Mn(Ga)-Mg(Ga) in hexagonal GaN (charge 0, spin 3/2, about Cs symmetry, nucleus: Ga with 4 N at 1.94 to 1.98 Å, 3.17 Å from the atom with the most spin, mean of 2 alike) was studied in PBEsol on HSE06 geometries (remark: the isotropic part lacks core polarization), where its isotropic hf interaction constant a of ⁶⁹Ga equals 14.6 MHz and its Ga-69 dipolar hyperfine constant A_dip (A∥ = A_iso + 2A_dip) equals 0.94 MHz.